{"compound": "FeAsO", "space_group": "P21/c", "method": "r2SCAN", "Drude plasma energy ħΩ_p [eV]": 1.66, "root-mean-square Fermi velocity [×10⁵ m/s]": 2.68, "λ × ρ_0 [×10⁻¹⁶ Ω m²]": 49.7, "ω_p,min [eV]": 1.06, "largest principal value of ω_p [eV]": 1.92, "ρλ along the most favorable axis [×10⁻¹⁶ Ω m²]": 38.4}